{"formula": "MgO", "sg": "Fm-3m", "case": "vacancy of Mg next to interstitial H, charge 0, spin 1/2, about C4v symmetry, nucleus: Mg with 6 O at 2.04 to 2.15 Å, 2.14 Å from the atom with the most spin, mean of 4 alike", "xc": "DD-PBE0 on HSE06 geometries", "remark": "HSE06, which gave the structure, may spread the hole too far", "CQ(²⁵Mg) [MHz]": 3.85, "Voronoi spin population of the atom [electrons]": -0.005}